DFT results

Hf2ZrC2N [Immm] was studied in r2SCAN, where its E_f equals -1.41 eV per atom. Within r2SCAN, LiCdInI4 [Pnma] is found to have an E_f of -0.84 eV per atom. Ir19Al17Si25 [Imm2] was studied in r2SCAN, where its E_f equals -0.65 eV per atom. Within r2SCAN+rVV10, PtBiSb [P2_13] is found to have an E_f of -0.39 eV per atom.